Crystal & Space group & System & Method & Remark & Result \\
\hline
triclinic ZrSn3Se3S5 & P1 & - & DFT (LDA) & doubtful: it includes the strain energy of another functional's geometry & energy of mixing from ZrSn3Se8 and ZrSn3S8 in the P-3m1 structure 7.317 meV/atom \\
tetragonal ScHF2 & P4/mmm & neutral interstitial copper atom, 32-atom cell, μi = μi(pure element) & DFT-PBE & - & formation energy 2.11 eV \\